Computed values

HfC [No. 225], B_i migration by r2SCAN+rVV10 + harmonic transition-state theory on rescaled r2SCAN geometries and vibrations (remark: not checked against measurements; most of the impurity would be trapped at vacancies, so a measured diffusivity would be lower) → base-10 logarithm of the diffusivity D (m²/s) at 100 °C -15.9, base-10 logarithm of the diffusivity D (m²/s) at 400 °C -11.9, base-10 logarithm of the diffusivity D (m²/s) at 800 °C -10.0, diffusion activation energy Q (from the slope of the Arrhenius plot at 400 °C) 0.67 eV, log10 of the diffusion pre-exponential factor D0 (m²/s) at 400 °C -6.9
Co [No. 194], P_i migration, spin-polarized (FM), fast direction, parallel to the (001) plane by PBEsol + harmonic transition-state theory on rescaled RPBE geometries and vibrations (remark: not checked against measurements; most of the impurity would be trapped at vacancies, so a measured diffusivity would be lower) → base-10 logarithm of the diffusivity D (m²/s) at 100 °C -11.2, base-10 logarithm of the diffusivity D (m²/s) at 400 °C -9.0, base-10 logarithm of the diffusivity D (m²/s) at 800 °C -8.0, diffusion activation energy Q (from the slope of the Arrhenius plot at 400 °C) 0.37 eV, log10 of the diffusion pre-exponential factor D0 (m²/s) at 400 °C -6.3
Mo3Si [No. 223], C_i migration by r2SCAN + harmonic transition-state theory (remark: not checked against measurements; most of the impurity would be trapped at vacancies, so a measured diffusivity would be lower) → base-10 logarithm of the diffusivity D (m²/s) at 100 °C -11.7, base-10 logarithm of the diffusivity D (m²/s) at 400 °C -9.4, base-10 logarithm of the diffusivity D (m²/s) at 800 °C -8.5, diffusion activation energy Q (from the slope of the Arrhenius plot at 400 °C) 0.36 eV, log10 of the diffusion pre-exponential factor D0 (m²/s) at 400 °C -6.7
excess fluorine atom in a-Mo2C, mean across supercells, quantum tunneling not included by RPBE + harmonic transition-state theory on rescaled r2SCAN geometries and vibrations (remark: not checked against measurements; a site's energy may be too low, if the glass itself settled; a most stable site has a host atom moved to another place, and a lower one may have been missed; an unconverged hop may be higher; for H in metallic glasses such barriers are mostly above the measured ones; a learned potential made the glass; may be off by several orders of magnitude) → decimal logarithm of diffusivity D in m²·s⁻¹ at T = 25 °C -43.0, decimal logarithm of diffusivity D in m²·s⁻¹ at T = 100 °C -35.7
TaSi2 [No. 180], Cl_i migration, direction of maximum diffusivity, which lies in the (001) plane by PBEsol + harmonic transition-state theory on rescaled r2SCAN geometries and vibrations (remark: not checked against measurements; one saddle of the network is mostly a move of host atoms, with an assumed prefactor; most of the impurity would be trapped at vacancies, so a measured diffusivity would be lower) → base-10 logarithm of the diffusivity D (m²/s) at 100 °C -18.9, base-10 logarithm of the diffusivity D (m²/s) at 400 °C -13.4, base-10 logarithm of the diffusivity D (m²/s) at 800 °C -10.9, diffusion activation energy Q (from the slope of the Arrhenius plot at 400 °C) 0.90 eV, log10 of the diffusion pre-exponential factor D0 (m²/s) at 400 °C -6.7
AlTiN2 [No. 141], Cl_i migration, direction of highest diffusivity, parallel to the (001) plane, at equilibrium Cl replaces one N and pushes it off its site by RPBE + harmonic transition-state theory on rescaled r2SCAN geometries and vibrations (remark: not checked against measurements; the small cell strains the interstitial, raising its energy; the small cell strains the saddle, raising its energy; a lower path may have been missed; most of the impurity would be trapped at vacancies, so a measured diffusivity would be lower) → base-10 logarithm of the diffusivity D (m²/s) at 100 °C -51.1, base-10 logarithm of the diffusivity D (m²/s) at 400 °C -31.7, base-10 logarithm of the diffusivity D (m²/s) at 800 °C -22.7, diffusion activation energy Q (from the slope of the Arrhenius plot at 400 °C) 3.22 eV, log10 of the diffusion pre-exponential factor D0 (m²/s) at 400 °C -7.5
HfB2 [No. 191], H_i migration, over-barrier hopping only, along the fastest axis, (001) in-plane by PBEsol + harmonic transition-state theory on rescaled r2SCAN geometries and vibrations (remark: not checked against measurements) → base-10 logarithm of the diffusivity D (m²/s) at 100 °C -14.3, base-10 logarithm of the diffusivity D (m²/s) at 400 °C -11.0, base-10 logarithm of the diffusivity D (m²/s) at 800 °C -9.4, diffusion activation energy Q (from the slope of the Arrhenius plot at 400 °C) 0.55 eV, log10 of the diffusion pre-exponential factor D0 (m²/s) at 400 °C -6.8
ZrSi2 [No. 63], O_i migration, in the direction of most rapid transport, [100] by r2SCAN + harmonic transition-state theory (remark: not checked against measurements; an unconverged hop may be higher; most of the impurity would be trapped at vacancies, so a measured diffusivity would be lower) → base-10 logarithm of the diffusivity D (m²/s) at 100 °C -16.7, base-10 logarithm of the diffusivity D (m²/s) at 400 °C -12.1, base-10 logarithm of the diffusivity D (m²/s) at 800 °C -9.9, diffusion activation energy Q (from the slope of the Arrhenius plot at 400 °C) 0.78 eV, log10 of the diffusion pre-exponential factor D0 (m²/s) at 400 °C -6.3
excess bromine atom in a-Ta36Si14N50, mean across supercells, quantum tunneling not included by PBEsol + harmonic transition-state theory on rescaled r2SCAN geometries and vibrations (remark: not checked against measurements; a most stable site has a host atom moved to another place, and a lower one may have been missed; one hop may have a higher saddle; an unconverged hop may be higher; mostly host atoms move at a saddle, so the prefactor is poor; leaves out a cell with no converged saddle; for H in metallic glasses such barriers are mostly above the measured ones; a learned potential made the glass; may be off by several orders of magnitude) → decimal logarithm of diffusivity D in m²·s⁻¹ at T = 25 °C -77.7, decimal logarithm of diffusivity D in m²·s⁻¹ at T = 100 °C -63.6, decimal logarithm of diffusivity D in m²·s⁻¹ at T = 400 °C -38.5
MoN [No. 62], P_i migration, kick-out configuration with P in place of N at the energy minimum, transport along the fastest axis [001] by PBEsol + harmonic transition-state theory on rescaled r2SCAN geometries and vibrations (remark: not checked against measurements; the small cell strains the interstitial, raising its energy; the small cell strains the saddle, raising its energy; one saddle of the network is mostly a move of host atoms, with an assumed prefactor; a lower path may have been missed; most of the impurity would be trapped at vacancies, so a measured diffusivity would be lower; reaching this path from the most stable site may cost more) → base-10 logarithm of the diffusivity D (m²/s) at 100 °C -51.9, base-10 logarithm of the diffusivity D (m²/s) at 400 °C -31.7, base-10 logarithm of the diffusivity D (m²/s) at 800 °C -22.3, diffusion activation energy Q (from the slope of the Arrhenius plot at 400 °C) 3.36 eV, log10 of the diffusion pre-exponential factor D0 (m²/s) at 400 °C -6.6
VSi2 [P6222], F migration by the interstitial mechanism, in the fastest direction, along [001] by RPBE + harmonic transition-state theory on rescaled r2SCAN geometries and vibrations (remark: not checked against measurements; most of the impurity would be trapped at vacancies, so a measured diffusivity would be lower; reaching this path from the most stable site may cost more) → base-10 logarithm of the diffusivity D (m²/s) at 100 °C -13.0, base-10 logarithm of the diffusivity D (m²/s) at 400 °C -10.0, base-10 logarithm of the diffusivity D (m²/s) at 800 °C -8.7, diffusion activation energy Q (from the slope of the Arrhenius plot at 400 °C) 0.48 eV, log10 of the diffusion pre-exponential factor D0 (m²/s) at 400 °C -6.4
TaC [No. 225], S_i migration, stable configuration: substitutional S on the C sublattice plus the ejected C atom by PBEsol + harmonic transition-state theory on rescaled r2SCAN geometries and vibrations (remark: not checked against measurements; the small cell strains the interstitial, raising its energy; the small cell strains the saddle, raising its energy; most of the impurity would be trapped at vacancies, so a measured diffusivity would be lower) → base-10 logarithm of the diffusivity D (m²/s) at 100 °C -44.4, base-10 logarithm of the diffusivity D (m²/s) at 400 °C -27.8, base-10 logarithm of the diffusivity D (m²/s) at 800 °C -20.2, diffusion activation energy Q (from the slope of the Arrhenius plot at 400 °C) 2.75 eV, log10 of the diffusion pre-exponential factor D0 (m²/s) at 400 °C -7.3
Ta4N5 [No. 87], F_i migration, via kick-out of N by F, along the slowest diffusion direction, in the (001) plane by PBEsol + harmonic transition-state theory on rescaled r2SCAN geometries and vibrations (remark: not checked against measurements; the barrier for three-dimensional diffusion is at rougher settings; one hop wasn't confirmed by a DFT saddle, so a barrier may be higher; most of the impurity would be trapped at vacancies, so a measured diffusivity would be lower) → base-10 logarithm of the diffusivity D (m²/s) at 100 °C -60.0, base-10 logarithm of the diffusivity D (m²/s) at 400 °C -36.4, base-10 logarithm of the diffusivity D (m²/s) at 800 °C -25.4, diffusion activation energy Q (from the slope of the Arrhenius plot at 400 °C) 3.93 eV, log10 of the diffusion pre-exponential factor D0 (m²/s) at 400 °C -7.0
Ni2Si [No. 62], Ar_i migration, kick-out configuration with Ar in place of Si at the energy minimum, transport along the fastest axis [010] by r2SCAN + harmonic transition-state theory (remark: not checked against measurements; the whole cell distorts with the interstitial, so it may depend much on the cell's size; the small cell strains the interstitial, raising its energy; the small cell strains the saddle, raising its energy; one hop wasn't confirmed by a DFT saddle, so a barrier may be higher; a lower path may have been missed; most of the impurity would be trapped at vacancies, so a measured diffusivity would be lower; reaching this path from the most stable site may cost more) → base-10 logarithm of the diffusivity D (m²/s) at 100 °C -18.8, base-10 logarithm of the diffusivity D (m²/s) at 400 °C -13.6, base-10 logarithm of the diffusivity D (m²/s) at 800 °C -11.2, diffusion activation energy Q (from the slope of the Arrhenius plot at 400 °C) 0.85 eV, log10 of the diffusion pre-exponential factor D0 (m²/s) at 400 °C -7.3
TiSi [No. 62], I_i migration, I sitting on an Si site, Si displaced, lowest-diffusivity direction, parallel to [010] by PBEsol + harmonic transition-state theory on rescaled r2SCAN geometries and vibrations (remark: not checked against measurements; the lowest interstitial has a host atom off its site, which may take a high barrier to reach; in the undisturbed crystal it would dissolve less, bind to vacancies much more strongly and perhaps move faster; the small cell strains the interstitial, raising its energy; the small cell strains the saddle, raising its energy; one saddle of the network is mostly a move of host atoms, with an assumed prefactor; most of the impurity would be trapped at vacancies, so a measured diffusivity would be lower) → base-10 logarithm of the diffusivity D (m²/s) at 100 °C -41.4, base-10 logarithm of the diffusivity D (m²/s) at 400 °C -26.1, base-10 logarithm of the diffusivity D (m²/s) at 800 °C -19.0, diffusion activation energy Q (from the slope of the Arrhenius plot at 400 °C) 2.54 eV, log10 of the diffusion pre-exponential factor D0 (m²/s) at 400 °C -7.1
AlOs [No. 221], He_i migration by r2SCAN + harmonic transition-state theory (remark: not checked against measurements; most of the impurity would be trapped at vacancies, so a measured diffusivity would be lower) → base-10 logarithm of the diffusivity D (m²/s) at 100 °C -15.5, base-10 logarithm of the diffusivity D (m²/s) at 400 °C -11.4, base-10 logarithm of the diffusivity D (m²/s) at 800 °C -9.5, diffusion activation energy Q (from the slope of the Arrhenius plot at 400 °C) 0.68 eV, log10 of the diffusion pre-exponential factor D0 (m²/s) at 400 °C -6.3